Ru diffusion along the coincidence interface of Cu(111) with bcc Ta(110), matched at 14:10 surface cells, rotated by 10.2°, Ta strained by 3.1% and -2.7%
functional: r²SCAN
remark: this method missed its lab check; an idealized interface
relative energy of substitutional Ru, referenced to the most stable Ru state there: 0.00 eV

Ru diffusion along the Σ7 (321)[-111] symmetric tilt grain boundary in fcc Ir
functional: r²SCAN
remark: this method missed its lab check
relative energy of substitutional Ru, referenced to the most stable Ru state there: 0.00 eV
energy of the Ru–vacancy complex on Ir sites above the most stable Ru configuration there: 1.47 eV